Computed values

- gas-phase reaction TaH3Cp2 → TaHCp2 + H2: a collision-limit estimate on ωB97M(2)//PBE0-D3(BJ) with Lindemann falloff (remark: not checked against measurements; the products need a change of spin) log₁₀ k_ub (s⁻¹), upper bound at T = 300 °C and p(N₂) = 100 Pa 5.0
- gas-phase reaction Al(dmap)Cl2 → AlCl2 + dmap, dmap: 1-dimethylamino-2-propoxide: a collision-limit estimate on ωB97M(2)//PBE0-D3(BJ) with Lindemann falloff (remark: not checked against measurements) log₁₀ k_ub (s⁻¹), upper bound at T = 300 °C and p(N₂) = 100 Pa -34.3
- gas-phase reaction AlH2Cl → AlHCl + H: a collision-limit estimate on ωB97M(2)//PBE0-D3(BJ) with Lindemann falloff (remark: not checked against measurements) log₁₀ k_ub (s⁻¹), upper bound at T = 300 °C and p(N₂) = 100 Pa -19.8
- the gas-phase reaction Al(CH3CH(CH2)CH3)Br2 → AlBr2 + CH3CH(CH2)CH3: a collision-limit estimate on ωB97M-V//PBE0-D3(BJ) with Lindemann falloff (remark: not checked against measurements) log₁₀ k_ub (s⁻¹), upper bound at T = 300 °C and p(N₂) = 100 Pa -10.9
- gas-phase reaction IrH(CO)4 → Ir(CO)4 + H: a collision-limit estimate on PBE0-D3(BJ) with Lindemann falloff (remark: not checked against measurements) log₁₀ k_ub (s⁻¹), upper bound at T = 300 °C and p(N₂) = 100 Pa -10.2
- gas-phase reaction Ru(CH2CHCHCH2)(PhEt) → Ru(CH2CHCHCH2) + PhEt, PhEt: ethylbenzene: a collision-limit estimate on PBE0-D3(BJ) with Lindemann falloff (remark: not checked against measurements) log₁₀ k_ub (s⁻¹), upper bound at T = 300 °C and p(N₂) = 100 Pa -7.5
- the gas-phase reaction Rh(CH2CHCH2)(CO)2 → Rh(CO)2 + CH2CHCH2: a collision-limit estimate on ωB97M-V//PBE0-D3(BJ) with Lindemann falloff (remark: not checked against measurements) log₁₀ k_ub (s⁻¹), upper bound at T = 300 °C and p(N₂) = 100 Pa -9.2
- gas-phase reaction CH3CH(CH3)NCHCHO → CH3CHNCHCHO + CH3: a collision-limit estimate on CCSD(T)//PBE0-D3(BJ) with Lindemann falloff (remark: not checked against measurements) log₁₀ k_ub (s⁻¹), upper bound at T = 300 °C and p(N₂) = 100 Pa -8.0